Compound & Space group & Functional & Result \\
\hline
Sn₂GeAsP₂ & Fmm2, no. 42 & r2SCAN & shear modulus μ 40.4 GPa; Young's modulus of elasticity 101 GPa; Poisson ratio 0.25; crystallographic density Dx 5.68 g cm⁻³; modulus of hydrostatic compression 65.0 GPa; universal anisotropy index A^U 1.6 \\
CoVTe₂ & Cmce, no. 64 & r2SCAN+rVV10 & maximum spin moment within an atomic sphere 1.69 Bohr magnetons; min E(other magnetic orders) − min E(altermagnetic orders) -38 meV per magnetic atom \\
CuSb₆O₈(SO₄)₂ & P1̄, no. 2 & r2SCAN+rVV10 & elastic stiffness C24 -5.2 GPa; elastic stiffness C25 3.5 GPa; elastic stiffness C26 -7.3 GPa; elastic stiffness C34 2.4 GPa; elastic stiffness C35 -1.9 GPa; elastic stiffness C36 3.3 GPa \\
trirutile cobalt tantalate & - & r2SCAN+U & electron mass m* in the basal (ab) plane 5.1 m_e; electron mass parallel to the c-axis 1.1 m_e \\